Compound  Case  Method  TS distance between the Si and Ge atoms that become bonded [Å]  TS distance between the Cl and Si atoms that become bonded [Å]  R(Si-Cl) in the transition-state geometry, bond broken [Å]  Lower limit of the transition-state imaginary frequency [cm-1]
otherwise H-passivated Si(001)-2×1 surface  reaction SiHCl3(g) → SiHCl2* + Cl* (dissociative adsorption; SiHCl2 goes to the Ge atom and Cl to the Si atom) at neighbouring atoms of two dimers in one row (bare Si and bare Ge), 2.36 nm² surface cell  r2SCAN+rVV10  3.05  2.48  2.16  99